Simulation summary

rev-vdW-DF2 predicts that atomic hydrogen adsorbed on rhodium (111) with oxygen preadsorbed at 7.9 atoms/nm² (surface cell area 1.01 nm²) (remark: this method missed its lab check on clean surfaces; the search may have missed a lower arrangement of the layer) has a ΔE_form, H₂(g) reference of -0.20 eV and an adsorption energy penalty vs. the clean surface (positive = weaker binding) of 0.32 eV.
rev-vdW-DF2 gives CCHCHCC adsorbed on the Al/Rh-terminated RhAl(110) surface (remark: this method missed its lab check) a formation energy (reference species: CH₄(g), H₂(g)) of 7.43 eV.
rev-vdW-DF2 predicts that SiCl₂SiCl₃ on the Si-terminated tetragonal MoSi₂(112) surface at an initial O coverage of 9.7 atoms/nm² (surface cell area 1.24 nm²) (remark: this method missed its lab check on clean surfaces; the surface itself rearranges; the layer rearranges into a lower form than its reference; the layer has a lower arrangement that the search missed; the search may have missed a lower arrangement of the layer; may include a further rebuilding of the surface) has a ΔE_f (vs. HCl(g), SiH₄(g), H₂(g)) of -5.16 eV and an adsorption energy penalty vs. the clean surface (positive = weaker binding) of 0.18 eV.
rev-vdW-DF2 gives SiH3SiH2 adsorbed on Ni/Si-terminated NiSi(111) precovered with 1.9 (Cp) per nm² (1.54 nm² cell) (remark: this method missed its lab check on clean surfaces) a formation energy (reference species: SiH₄(g), H₂(g)) of -1.06 eV.